First-principles data

optB88-vdW predicts that a Pb atom occupying a Mg lattice site in tetragonal Mg$_2$WRh$_3$ [P4/mmm, No. 123] (1 out of 8) (remark: doubtful: it includes the strain energy of another functional's geometry) has a substitutional energy of 0.85 eV. DFT-PBEsol predicts that a W atom occupying a Cr lattice site in rhombohedral CrGa$_4$ [R-3m, No. 166] (1 out of 5) has a substitutional energy of 0.62 eV. r2SCAN+SOC predicts that an As atom occupying a Nb lattice site in WC-type niobium(III) nitride [P-6m2, No. 187] (1 out of 18) has a substitutional energy of 5.40 eV. r2SCAN+D3(BJ)+SOC predicts that Sn substituting for Al in Pt2CuAl [I4/mmm] (1 in 8) (remark: doubtful: it includes the strain energy of another functional's geometry) has a substitutional energy of 1.72 eV. r2SCAN+D3(BJ) predicts that a C atom occupying a N lattice site (site 3 of 3) in monoclinic CaB$_2$N$_3$H$_{13}$ [P2$_1$/c, No. 14] (1 out of 12) has a substitutional energy of 2.94 eV. DFT-r2SCAN gives a Cl atom occupying a S lattice site in stannite CZSiS (1 out of 16) (remark: doubtful) a substitutional energy of 2.03 eV. DFT-r2SCAN predicts that an In atom occupying a Ti lattice site (6-fold site) in epsilon-titanium(II) oxide (1 out of 18) has a substitutional energy of 5.37 eV. DFT-PBEsol gives a Ni atom occupying an Ag lattice site in monoclinic RbAgHgSe$_2$ [C2/m, No. 12] (1 out of 6) a substitutional energy of 0.63 eV. DFT-PBEsol gives a S atom occupying a N lattice site (next to 3 Ta and 3 Ti) in trigonal Ti$_2$TaW$_2$N$_5$ [P3m1, No. 156] (1 out of 20) a substitutional energy of 2.21 eV. DFT-r2SCAN predicts that a Br atom occupying a S lattice site in WC-type hafnium monosulfide [P-6m2, No. 187] (1 out of 18) has a substitutional energy of 3.22 eV. DFT-PBEsol predicts that an Au atom occupying a Cd lattice site in rhombohedral Cd$_2$HgO$_3$ [R-3m, No. 166] (1 out of 8) has a substitutional energy of 2.81 eV. PET-MAD-S 1.6 (machine-learned potential) predicts that an In atom occupying a Sn lattice site (site 1 of 2) in triclinic MoReSn$_2$S$_8$ [P1, No. 1] (1 out of 6) (remark: doubtful: it includes the strain energy of another functional's geometry) has a substitutional energy of -0.28 eV.